DFT results

## amorphous In-Ga-Zn-O (In:Ga:Zn = 2:3:1), Zn atom (neighbours O at 1.88, 1.91, 2.09 and 2.18 Å; nearest metal Ga at 2.90 Å; 5.64 Å from the defect) at an O vacancy with one H 6.0 Å away (charge 0; as H on metal; the missing O was bonded to 1 In and 2 Ga; the metals nearest to the vacant site are In at 2.0 Å, Zn at 2.2 Å, Ga at 2.5 Å, Ga at 3.0 Å and In at 3.1 Å)
HSE06 on r2SCAN geometries results
remark: not checked against measurements; a learned potential made the glass; the isotropic part lacks core polarization; this form is never the stable one in HSE06
⁶⁷Zn isotropic hf coupling: 32.0 MHz
smallest-magnitude principal value of the ⁶⁷Zn hyperfine tensor: 22.3 MHz
⁶⁷Zn hyperfine tensor eigenvalue of second-largest magnitude: 30.0 MHz
principal value of A(⁶⁷Zn) with the largest magnitude: 43.8 MHz